DFT results

HfZr3Se6Te2 (space group P3m1), -0.75% biaxial strain in the (0001) plane; rVV10; near-Fermi-level density of states (DOS, window half-width ≈ 0.4 eV): 0.251 states/eV per atom; E_strain: 1.157 meV/atom; mean in-plane stress σ∥ (positive = tensile): -0.848 GPa
orthorhombic La₂Ni₈SiGe (space group Immm); PBEsol; near-Fermi-level density of states (DOS, window half-width ≈ 0.4 eV): 0.628 states/eV per atom